At the scalar-relativistic r2SCAN level, an isolated neutral P–Ru atom pair (lowest-energy state found, μ > 0 for Ru(δ+) polarity) shows a dipole moment (0.2 Å apart) of 0.44 D, a dipole moment (0.25 Å apart) of -0.78 D, a dipole moment (0.3 Å apart) of -1.76 D, a dipole moment (0.35 Å apart) of 0.24 D, a dipole moment (0.4 Å apart) of -0.49 D and a dipole moment (0.45 Å apart) of -0.52 D.